Formula & Symmetry & Method & Elastic constant C33 [GPa] & Elastic constant C44 [GPa] & Elastic constant C66 [GPa] \\
\hline
V2GeC & P63/mmc & RPBE & 269 & 129 & 85.6 \\